At the PW6B95-D3(BJ)//ωB97X-D3(BJ) level, the gas-phase reaction CoCp2 + SiCl(OSiH3)3 → CoCpCl + Si(OSiH3)3(cyclo[CHCHCHCHCH]) (second reactant: a molecular model of a chloride; surface modeled: silica) (remark: not checked against measurements; part of the path wasn't followed, so the barrier may be higher) shows an activation enthalpy at 298 K (from separated reactants, doublet path) of 147.1 kJ/mol.

According to CCSD(T)//ωB97X-D3(BJ), gas-phase abstraction from TiF₄ by GeH₃ to form TiF₃ and GeH₃F (remark: the same calculation in ωB97M-V missed its lab check on activation energies; its basis overbinds saddles with such heavy atoms, so the barrier is probably too low) has an activation enthalpy at 298 K (from separated reactants, doublet path) of 51.6 kJ/mol.